{"formula": "hexagonal Er₃CuAl₃Ge₂ (erbium copper aluminum germanide)", "sg": "P6̄2m", "xc": "r2SCAN", "electrical resistivity at 300 K [uOhm cm]": 34}
{"formula": "MgCd", "sg": "Pmma", "xc": "r2SCAN", "electrical resistivity at 300 K [uOhm cm]": 6}
{"formula": "hexagonal Zr₂AlN (zirconium aluminum nitride)", "sg": "P6₃/mmc", "xc": "r2SCAN", "electrical resistivity at 300 K [uOhm cm]": 25}
{"formula": "tetragonal Hf₂Si (hafnium silicide)", "sg": "I4/mcm", "xc": "PBEsol", "electrical resistivity at 300 K [uOhm cm]": 22}
{"formula": "orthorhombic Nb₂BC", "sg": "Cmcm", "xc": "PBEsol", "electrical resistivity at 300 K [uOhm cm]": 24}
{"formula": "monoclinic Lu₃CO₂", "sg": "C2/c", "xc": "r2SCAN", "electrical resistivity at 300 K [uOhm cm]": 15}
{"formula": "orthorhombic intermetallic Sc₅Sn₄", "sg": "Cmce", "xc": "r2SCAN", "electrical resistivity at 300 K [uOhm cm]": 43}
{"formula": "Sc3InO", "sg": "Pm-3m", "xc": "PBEsol", "electrical resistivity at 300 K [uOhm cm]": 26}
{"formula": "tetragonal intermetallic MgAl", "sg": "P4/mmm", "xc": "r2SCAN", "electrical resistivity at 300 K [uOhm cm]": 5, "measured": "MgAl (phase not stated): resistivity = 38 μΩ cm"}
{"formula": "1T-ZrTe2", "sg": "P-3m1", "xc": "PBEsol", "remark": "relaxed again to a volume 10% smaller than its try's", "electrical resistivity at 300 K [uOhm cm]": 51}
{"formula": "orthorhombic Sc₃Se₄ (scandium selenide)", "sg": "Cmmm", "xc": "PBEsol", "electrical resistivity at 300 K [uOhm cm]": 25}
{"formula": "monoclinic Pd₅Se₂ (palladium selenide)", "sg": "C2/c", "xc": "PBEsol", "electrical resistivity at 300 K [uOhm cm]": 97}
{"formula": "orthorhombic Cu₄Te₅S", "sg": "Pmmn", "xc": "r2SCAN", "electrical resistivity at 300 K [uOhm cm]": 103}
{"formula": "Zr2AgCd", "sg": "P4mm", "xc": "r2SCAN", "electrical resistivity at 300 K [uOhm cm]": 23}
{"formula": "orthorhombic intermetallic BaRhCd", "sg": "Pnma", "xc": "r2SCAN", "electrical resistivity at 300 K [uOhm cm]": 46}
{"formula": "CaTi2N3", "sg": "P-3m1", "xc": "r2SCAN", "electrical resistivity at 300 K [uOhm cm]": 69}
{"formula": "CaZn5", "sg": "P6/mmm", "xc": "r2SCAN", "electrical resistivity at 300 K [uOhm cm]": 12}
{"formula": "Hf₂SnC MAX phase", "xc": "r2SCAN", "electrical resistivity at 300 K [uOhm cm]": 15}
{"formula": "orthorhombic intermetallic Tb₃MgCd₂", "sg": "Cmmm", "xc": "r2SCAN", "electrical resistivity at 300 K [uOhm cm]": 66}
{"formula": "ScHf5N5", "sg": "C2/m", "xc": "r2SCAN", "electrical resistivity at 300 K [uOhm cm]": 35}
{"formula": "Sc3Rh2Ga9", "sg": "Immm", "xc": "r2SCAN", "electrical resistivity at 300 K [uOhm cm]": 43}
{"formula": "Nd5Bi4Te", "sg": "I4/m", "xc": "r2SCAN", "electrical resistivity at 300 K [uOhm cm]": 29}
{"formula": "tetragonal Nb₃Te₂ (niobium telluride)", "sg": "I4/mmm", "xc": "r2SCAN", "electrical resistivity at 300 K [uOhm cm]": 35}
{"formula": "monoclinic Y₃Se₂S₂", "sg": "C2/m", "xc": "PBEsol", "electrical resistivity at 300 K [uOhm cm]": 34}
{"formula": "rhombohedral Dy₄Se₃ (dysprosium selenide)", "sg": "R3̄m", "xc": "r2SCAN", "electrical resistivity at 300 K [uOhm cm]": 82}
{"formula": "tetragonal Ti₂Ge (titanium germanide)", "sg": "I4/mcm", "xc": "r2SCAN", "electrical resistivity at 300 K [uOhm cm]": 28}
{"formula": "rhombohedral Zr₃ON", "sg": "R3̄", "xc": "r2SCAN", "electrical resistivity at 300 K [uOhm cm]": 79}
{"formula": "monoclinic HgIn₄Te₃ (mercury indium telluride)", "sg": "P2/c", "xc": "r2SCAN", "electrical resistivity at 300 K [uOhm cm]": 125}
{"formula": "Hf₂AlC MAX phase", "sg": "P6₃/mmc", "xc": "r2SCAN", "electrical resistivity at 300 K [uOhm cm]": 16}
{"formula": "WC-type NbN", "sg": "P-6m2", "xc": "PBEsol", "electrical resistivity at 300 K [uOhm cm]": 30, "measured": "NbN (fcc, Fm-3m): resistivity = 78 μΩ cm"}
{"formula": "orthorhombic intermetallic Sr₃In₁₁", "sg": "Immm", "xc": "r2SCAN", "electrical resistivity at 300 K [uOhm cm]": 38}
{"formula": "rhombohedral HfZr₃N₄ (hafnium zirconium nitride)", "sg": "R3̄m", "xc": "r2SCAN", "electrical resistivity at 300 K [uOhm cm]": 17}